Q: What does r2SCAN with HSE06 band edges give for a native N interstitial in monoclinic MgGeN₂ (Cm) (chemical potential limit: equilibrium with host decomposition phases)?
A: The formation energy for E_F in the middle of the band gap is 3.88 eV.

Task: estimate the r2SCAN+rVV10 with HSE06 band edges result for a vacant S site in rhombohedral BiTlS₂ (R3̄m) (remark: further charges may be stable).
Answer: E(+2/0) - E_VBM 0.53 eV and E_CBM - E(+2/0) 0.30 eV

Task: estimate the r2SCAN+U result for the (10-11) surface of Sr3CaMnO6 (R-3c) (ending in O over SrCa, from the bulk band edges).
Answer: IP 3.98 eV

Q: What does HSE06 give for Sn on the In site in cubic ordered In₀.₂₅Al₀.₇₅Sb (P4̄3m)?
A: The E(+1/0) - E_VBM is 1.45 eV and the E_CBM - E(+1/0) is 0.06 eV.